DFT results

compound, system, functional, remark, core-level Ga 2p binding-energy shift (relative to its element's mean in the defect-free film) [eV]
low-density amorphous InGaZnO₄ (5.24 g/cm³), "Ga atom (neighbours O at 1.82, 1.87, 1.88 and 1.89 Å; nearest metal Zn at 3.10 Å; 2.37 Å from the defect) at interstitial H (charge +1; as a hydroxyl; nearest metals Ga at 2.4 Å, Zn at 2.5 Å, Ga at 2.7 Å, Ga at 3.4 Å and Zn at 3.5 Å)", LAK ΔSCF on r2SCAN geometries, "not checked against measurements; a learned potential made the glass; without the cell's charged background, about 0.2 eV higher per unit of positive charge", 0.26